DFT results

Calculations on the gas-phase reaction VCl3(OEt) → VCl3 + OEt with a collision-limit estimate on r2SCAN-D4//PBE0-D3(BJ) (remark: not checked against measurements) yield an upper bound on log10(k∞/s⁻¹) at 200 °C of -17.8, an upper bound on log10(k∞/s⁻¹) at 300 °C of -11.2 and an upper bound on log10(k∞/s⁻¹) at 400 °C of -6.7.
With a collision-limit estimate on ωB97M-V//PBE0-D3(BJ), we obtain for the gas-phase reaction GaMe2(hmds) → GaMe2 + hmds (hmds: bis(trimethylsilyl)amido) (remark: not checked against measurements) an upper bound on log10(k∞/s⁻¹) at 200 °C of -23.7, an upper bound on log10(k∞/s⁻¹) at 300 °C of -16.0 and an upper bound on log10(k∞/s⁻¹) at 400 °C of -10.6.
Calculations on the gas-phase reaction [Ta(NH2)5]2 → 2 Ta(NH2)5 with a collision-limit estimate on ωB97M-V//PBE0-D3(BJ) (remark: not checked against measurements) yield an upper bound on log10(k∞/s⁻¹) at 200 °C of 6.2, an upper bound on log10(k∞/s⁻¹) at 300 °C of 8.8 and an upper bound on log10(k∞/s⁻¹) at 400 °C of 10.6.
Calculations on the gas-phase reaction Zn(SMe)2 → Zn(SMe) + SMe with a collision-limit estimate on PBE0-D3(BJ) (remark: not checked against measurements) yield an upper bound on log10(k∞/s⁻¹) at 200 °C of -15.5, an upper bound on log10(k∞/s⁻¹) at 300 °C of -9.5 and an upper bound on log10(k∞/s⁻¹) at 400 °C of -5.3.